{"formula": "Si(100)-(2×1), with one OH and one H on each dimer, and every OH on the same side of the row", "case": "reaction O-H* + SiH2Cl2 → O-SiH2Cl* + HCl (first ligand exchange), 1.18 nm² cell", "xc": "RPBE//r²SCAN+rVV10", "remark": "not checked against measurements", "adsorption energy before reaction (negative if bound) [eV]": 0.19, "reaction energy (from the separated reactants to the separated products) [eV]": 0.00, "reaction energy (from the separated reactants to the adsorbed products, before desorption) [eV]": 0.32, "desorption energy of the gaseous product [eV]": -0.32}
{"formula": "low-cristobalite SiO2(101) carrying 4.9 single silanol (≡Si–OH) sites per nm²", "case": "etch step (*O)2(*S)SiF + HCl(g) → (*O)2SiClF + *SH (HCl breaking the Si-S back bond; S in place of one of the site's O neighbours), in-plane cell area of 1.63 nm²", "xc": "HSE06-D3(BJ)//r²SCAN+rVV10", "remark": "not checked against measurements", "adsorption energy before reaction (negative if bound) [eV]": -0.33, "reaction energy (from the separated reactants to the product) [eV]": 0.64}